Calculated properties

H diffusion in Rh (bulk) by PBEsol (remark: the same calculation in r2SCAN missed its lab check) -> migration barrier of the interstitial H 0.49 eV
bulk diffusion of H in fcc Al by PBEsol (remark: the same calculation in r2SCAN missed its lab check) -> migration barrier of the interstitial H 0.17 eV